Calculated properties

When Pm-3m LaAlO3(100) on P-43m Cu3NbS4(100) is calculated with r²SCAN+rVV10 with HSE06 band edges, the valence offset (film less substrate) is -1.60 eV and the conduction offset (film less substrate) is 0.686 eV.